Compound, Space group, Theory, Remark, Magnetization M [Bohr magnetons per atom]
CaNi, R-3m, DFT-r2SCAN, the magnetic order is undecided, 0.06
BY₇, "R3̄m, #166", DFT-r2SCAN, -, 0.13
MgHfCu4, F-43m, DFT-r2SCAN, -, 0.00
As₄Si₃, "P4̄3m, #215", DFT-r2SCAN, -, 0.00
CoO₄PdSr₂, "P4/mmm, #123", r2SCAN+U, -, 0.00
Mo₂O₇Sr, "P1̄, #2", DFT-r2SCAN, -, 0.00
KFe(HAsO₄)(H₂AsO₄)₂·H₂O, "Pc, #7", r2SCAN+U+rVV10, -, 0.00
Ba₂O₄Tc, "I4/mmm, #139", DFT-HSE06, -, 0.00